Computed values

Cs₃RbCu₂As₂ (cesium rubidium copper arsenide) (Pm) / r2SCAN+D3(BJ) / electron effective mass 0.43 electron masses
Cs₂I₂S₅O (Cm) / LDA / electron effective mass 0.36 electron masses
K₄GaBr₅ (potassium gallium bromide) (I4) / PBEsol / electron effective mass 0.59 electron masses
MgAl₂Te₄ (magnesium aluminum telluride) (I4̄) / PBEsol+D3(BJ) / electron effective mass 0.21 electron masses